formula	space group	system	method	remark	result
BeZnS2	P-4m2	-	r²SCAN	-	lattice thermal conductivity at 300 K, averaged over x, y and z 28.39 W/(m·K); phonon thermal conductivity perpendicular to the c-axis at 300 K 31.75 W/(m·K); c-axis κ_lat at 300 K 21.67 W/(m·K); mean phonon thermal conductivity κ_ph at 300 K, excluding phonon-isotope scattering 31.13 W/(m·K)
monoclinic K₃CsFr₂Cl₆	C2/m, no. 12	-	r²SCAN	-	enthalpy of formation -2.20 eV/atom
monoclinic PbSrBa₂Se₄	P2/m, no. 10	+2.25% biaxial strain in the (001) plane	GW (G0W0@HSE06)	-	computed energy gap 3.20 eV
rhombohedral ZnHg₆S₂Se₅	R3m, no. 160	-	HSE	-	atomic volume 27.5 Å^3/atom
cubic RhTiLiSi	F-43m, no. 216	-	PET-OMAD-S+D3(BJ) (machine-learned potential)	-	G_Hill 80.85 GPa; aggregate Young's modulus Y (VRH) 209.1 GPa; elastic stiffness c11 224.0 GPa; elastic stiffness c12 140.4 GPa; elastic stiffness c44 125.5 GPa; ν_H 0.293
monoclinic TiWSi₂	P2₁/m, no. 11	-	PET-OMat-S (machine-learned potential)	-	enthalpy of formation -0.41 eV/atom
triclinic Sn₃GeSi₂	P-1, no. 2	-	GGA-PBEsol	doubtful: it relaxed to a cell whose proportions differ from the given one's by over 8%	enthalpy of formation 0.10 eV/atom
rhombohedral InCsO₂	R-3m, no. 166	-	GGA-PBEsol	-	static dielectric constant 14.6
tetragonal Cu₃TiS₄	I-42m, no. 121	-	r²SCAN+SOC	-	computed energy gap 0.00 eV
cubic Ga₇Hg	Fm-3m, no. 225	-	r²SCAN	without LO-TO splitting	ω_max(Γ) 147 cm^-1
trigonal Ga₂CdSiO₆	P-3m1, no. 164	-	M06-HF	-	computed lowest direct bandgap 9.768 eV
TaTiMoRh	P4mm	-	r²SCAN	-	enthalpy of formation -0.48 eV/atom
monoclinic Al₄TeSe₂S	Pm, no. 6	-	MACE-MPA-0+D3(BJ) (machine-learned potential)	-	atomic volume 25.3 Å^3/atom
half-Heusler TiCoSb	F-43m	+2.4% biaxial strain in the (001) plane	GGA-PBEsol	-	strain energy per atom 17.29 meV/atom; ⟨σ_∥⟩ (tension positive) 6.978 GPa
orthorhombic In₂V₃TiHf₂C₂	Fmmm, no. 69	-	HSE	doubtful: the cell and its end members may not have kept one structure	enthalpy of mixing ΔH_mix from the P4/mmm end members HfTi₂InC and HfV₂InC -15.94 meV/atom
Pb3SnSSe3	Cm	-	r²SCAN	-	lowest optical-branch frequency at the BZ center (negative for an imaginary mode) 24.26 cm^-1